formula, symmetry, theory, result
Cs2HgSiF6, Fm-3m, DFT (r2SCAN), magnetic moment per atom 0.00 Bohr magnetons per atom
orthorhombic CoFe₅P₃, "Ama2, No. 40", DFT (r2SCAN), magnetic moment per atom 0.94 Bohr magnetons per atom
tetragonal Zn₂CdHgTe₄, "I4̄, No. 82", r²SCAN+rVV10, formation energy -0.43 eV atom⁻¹
Y4UIr, P4/mcc, DFT-PBE, magnetic moment per atom 0.00 Bohr magnetons per atom
orthorhombic SnTh₃Ge, "Cmmm, No. 65", DFT (r2SCAN), B0 82 GPa
tetragonal HgFeKAs, "P4/nmm, No. 129", DFT (r2SCAN), mean atomic volume 25.2 Å³ per atom
hexagonal Th₂K₃Cl₉, "P6₃/mmc, No. 194", r²SCAN+rVV10, formation energy -2.22 eV atom⁻¹
cubic CoCsCl₃, "Pm3̄m, No. 221", r²SCAN+U+rVV10, formation energy -1.58 eV atom⁻¹